Calculated properties

According to G0W0 from PBE, KSi2P3 (C2/c, #15) (on the r2SCAN structure) has a calculated energy gap of 1.9 eV.
According to HISS, K2CuNbS4 (Fddd) (on the r2SCAN+rVV10 structure) has a calculated energy gap of 3.4 eV.